{"compound": "monoclinic Li₃TbBi₂S₆", "space_group": "C2/m", "method": "r2SCAN shifted to the HSE06 gap", "long-wavelength index of refraction": 2.79, "electronic part of the relative permittivity (εel)": 7.79, "refractive index at 589 nm": 3.05, "optical birefringence (λ → ∞)": 0.140, "birefringence (λ = 589 nm)": 0.192, "Abbe's number": 8.6}
{"compound": "NiWO4", "space_group": "P21/c", "method": "r2SCAN+U shifted to the HSE06 gap", "long-wavelength index of refraction": 2.45, "electronic part of the relative permittivity (εel)": 6.01, "refractive index at 589 nm": 2.64, "optical birefringence (λ → ∞)": 0.214, "birefringence (λ = 589 nm)": 0.240, "energy at which direct absorption first reaches 1 per micrometre [eV]": 2.45}
{"compound": "monoclinic Ba₃TiNb₄O₁₅", "space_group": "Pc", "experiment": "Ba3TiNb4O15 (P4bm): refractive index 2.448 (at 435.8 nm, in the basal plane, 298 K)", "method": "r2SCAN shifted to the HSE06 gap", "long-wavelength index of refraction": 2.17, "electronic part of the relative permittivity (εel)": 4.73, "refractive index at 589 nm": 2.24, "optical birefringence (λ → ∞)": 0.039, "birefringence (λ = 589 nm)": 0.043, "Abbe's number": 24}
{"compound": "monoclinic C₈H₇BrO₂", "space_group": "P2₁", "method": "r2SCAN+rVV10 shifted to the HSE06 gap", "long-wavelength index of refraction": 1.82, "electronic part of the relative permittivity (εel)": 3.33, "refractive index at 589 nm": 1.89, "optical birefringence (λ → ∞)": 0.411, "birefringence (λ = 589 nm)": 0.486, "Abbe's number": 17}
{"compound": "monoclinic CrV₃O₈", "space_group": "Cm", "method": "r2SCAN+U shifted to the HSE06 gap", "long-wavelength index of refraction": 3.30, "electronic part of the relative permittivity (εel)": 10.9, "refractive index at 589 nm": 2.47, "optical birefringence (λ → ∞)": 1.030, "birefringence (λ = 589 nm)": 0.722, "energy at which direct absorption first reaches 1 per micrometre [eV]": 0.74}
{"compound": "orthorhombic SiP₂", "space_group": "Pnma", "method": "r2SCAN+rVV10 shifted to the HSE06 gap", "long-wavelength index of refraction": 2.99, "electronic part of the relative permittivity (εel)": 8.94, "refractive index at 589 nm": 3.29, "optical birefringence (λ → ∞)": 0.257, "birefringence (λ = 589 nm)": 0.291, "energy at which direct absorption first reaches 1 per micrometre [eV]": 2.29}
{"compound": "NbF5", "space_group": "C2/m", "method": "r2SCAN+rVV10 shifted to the HSE06 gap", "long-wavelength index of refraction": 1.62, "electronic part of the relative permittivity (εel)": 2.62, "refractive index at 589 nm": 1.64, "optical birefringence (λ → ∞)": 0.076, "birefringence (λ = 589 nm)": 0.081, "Abbe's number": 52}
{"compound": "NaMn6(P3O10)(P2O7)2", "space_group": "P21/m", "method": "r2SCAN+U shifted to the HSE06 gap", "long-wavelength index of refraction": 1.66, "electronic part of the relative permittivity (εel)": 2.76, "refractive index at 589 nm": 1.68, "optical birefringence (λ → ∞)": 0.015, "birefringence (λ = 589 nm)": 0.016, "Abbe's number": 67}
{"compound": "monoclinic Np(SeO₃)₂", "space_group": "P2₁/c", "method": "r2SCAN shifted to the HSE06 gap", "long-wavelength index of refraction": 1.95, "electronic part of the relative permittivity (εel)": 3.79, "refractive index at 589 nm": 1.99, "optical birefringence (λ → ∞)": 0.083, "birefringence (λ = 589 nm)": 0.090, "Abbe's number": 29}
{"compound": "orthorhombic AgCrHfS₄", "space_group": "Imma", "method": "r2SCAN shifted to the HSE06 gap", "long-wavelength index of refraction": 2.87, "electronic part of the relative permittivity (εel)": 8.26, "refractive index at 589 nm": 3.36, "optical birefringence (λ → ∞)": 0.045, "birefringence (λ = 589 nm)": 0.162, "energy at which direct absorption first reaches 1 per micrometre [eV]": 1.75}
{"compound": "La4FeOS6", "space_group": "Cm", "method": "r2SCAN shifted to the HSE06 gap", "long-wavelength index of refraction": 2.46, "electronic part of the relative permittivity (εel)": 6.07, "refractive index at 589 nm": 2.64, "optical birefringence (λ → ∞)": 0.024, "birefringence (λ = 589 nm)": 0.182, "energy at which direct absorption first reaches 1 per micrometre [eV]": 2.30}
{"compound": "tetragonal AcBiOSe₂", "space_group": "P4/nmm", "method": "r2SCAN+rVV10 shifted to the HSE06 gap", "long-wavelength index of refraction": 3.76, "electronic part of the relative permittivity (εel)": 14.1, "refractive index at 589 nm": 3.95, "optical birefringence (λ → ∞)": 1.143, "birefringence (λ = 589 nm)": 1.032, "energy at which direct absorption first reaches 1 per micrometre [eV]": 1.03}
{"compound": "rhombohedral MgNi₃F₈", "space_group": "R3̄m", "method": "r2SCAN+U+rVV10 shifted to the HSE06 gap", "long-wavelength index of refraction": 1.52, "electronic part of the relative permittivity (εel)": 2.30, "refractive index at 589 nm": 1.53, "optical birefringence (λ → ∞)": 0.057, "birefringence (λ = 589 nm)": 0.060, "Abbe's number": 74}
{"compound": "monoclinic Na₂MnGe₂S₆", "space_group": "Cc", "method": "r2SCAN shifted to the HSE06 gap", "long-wavelength index of refraction": 2.13, "electronic part of the relative permittivity (εel)": 4.52, "refractive index at 589 nm": 2.21, "optical birefringence (λ → ∞)": 0.046, "birefringence (λ = 589 nm)": 0.057, "Abbe's number": 17}
{"compound": "trigonal KCoNpCl₆", "space_group": "P312", "method": "r2SCAN+U+rVV10 shifted to the HSE06 gap", "long-wavelength index of refraction": 1.71, "electronic part of the relative permittivity (εel)": 2.92, "refractive index at 589 nm": 1.74, "optical birefringence (λ → ∞)": 0.060, "birefringence (λ = 589 nm)": 0.076, "energy at which direct absorption first reaches 1 per micrometre [eV]": 2.73}
{"compound": "monoclinic Rb₂Cu(CO₃)₂", "space_group": "C2/m", "method": "r2SCAN shifted to the HSE06 gap", "long-wavelength index of refraction": 1.64, "electronic part of the relative permittivity (εel)": 2.70, "refractive index at 589 nm": 1.69, "optical birefringence (λ → ∞)": 0.299, "birefringence (λ = 589 nm)": 0.378, "Abbe's number": 16}
{"compound": "C16H12Cl2O3", "space_group": "Cc", "method": "r2SCAN+rVV10 shifted to the HSE06 gap", "long-wavelength index of refraction": 1.79, "electronic part of the relative permittivity (εel)": 3.20, "refractive index at 589 nm": 1.84, "optical birefringence (λ → ∞)": 0.404, "birefringence (λ = 589 nm)": 0.466, "Abbe's number": 22}
{"compound": "monoclinic MgBeS₂", "space_group": "Cm", "method": "r2SCAN shifted to the HSE06 gap", "long-wavelength index of refraction": 2.10, "electronic part of the relative permittivity (εel)": 4.40, "refractive index at 589 nm": 2.15, "optical birefringence (λ → ∞)": 0.012, "birefringence (λ = 589 nm)": 0.014, "Abbe's number": 28}
{"compound": "monoclinic Rb₂CeNpN₄", "space_group": "P2/m", "method": "r2SCAN shifted to the HSE06 gap", "long-wavelength index of refraction": 2.52, "electronic part of the relative permittivity (εel)": 6.37, "refractive index at 589 nm": 2.76, "optical birefringence (λ → ∞)": 0.557, "birefringence (λ = 589 nm)": 0.719, "energy at which direct absorption first reaches 1 per micrometre [eV]": 2.45}
{"compound": "tetragonal Ag₂CdSiTe₄", "space_group": "I4̄2m", "method": "r2SCAN+rVV10 shifted to the HSE06 gap", "long-wavelength index of refraction": 2.96, "electronic part of the relative permittivity (εel)": 8.77, "refractive index at 589 nm": 3.42, "optical birefringence (λ → ∞)": 0.064, "birefringence (λ = 589 nm)": 0.252, "energy at which direct absorption first reaches 1 per micrometre [eV]": 1.18}
{"compound": "Cs3CeY3Se8", "space_group": "R-3m", "method": "r2SCAN+rVV10 shifted to the HSE06 gap", "long-wavelength index of refraction": 2.26, "electronic part of the relative permittivity (εel)": 5.09, "refractive index at 589 nm": 2.49, "optical birefringence (λ → ∞)": 0.158, "birefringence (λ = 589 nm)": 0.319, "energy at which direct absorption first reaches 1 per micrometre [eV]": 2.33}
{"compound": "orthorhombic Rb₂MoO₂F₄", "space_group": "Cmc2₁", "method": "r2SCAN shifted to the HSE06 gap", "long-wavelength index of refraction": 1.67, "electronic part of the relative permittivity (εel)": 2.79, "refractive index at 589 nm": 1.69, "optical birefringence (λ → ∞)": 0.197, "birefringence (λ = 589 nm)": 0.217, "Abbe's number": 38}
{"compound": "Ca5Sn3S11", "space_group": "P-1", "method": "r2SCAN+rVV10 shifted to the HSE06 gap", "long-wavelength index of refraction": 2.28, "electronic part of the relative permittivity (εel)": 5.21, "refractive index at 589 nm": 2.41, "optical birefringence (λ → ∞)": 0.081, "birefringence (λ = 589 nm)": 0.105, "Abbe's number": 12}
{"compound": "cubic Cs₂PbYbCl₆", "space_group": "Fm3̄m", "method": "r2SCAN+rVV10 shifted to the HSE06 gap", "long-wavelength index of refraction": 1.82, "electronic part of the relative permittivity (εel)": 3.31, "refractive index at 589 nm": 1.97, "energy at which direct absorption first reaches 1 per micrometre [eV]": 2.51, "calculated blueshift of the absorption onset from the bandgap [eV]": 0.00, "energy at which direct absorption first reaches 10 per micrometre [eV]": 2.62}